Task: estimate the r2SCAN+rVV10 result for the P6$_{3}$/mmc Nd(0001)/R$\bar{3}$m Sr$_{3}$P$_{2}$O$_{8}$(0001) interface.
Answer: minimum atom–atom distance between film and substrate 2.57 Å and dipole-induced potential shift at the interface 3.28 eV